Computed values

At the r2SCAN meta-GGA level, MoSi2 on Si(110), with segregated Zn shows an interfacial energy of 1.72 J m-2.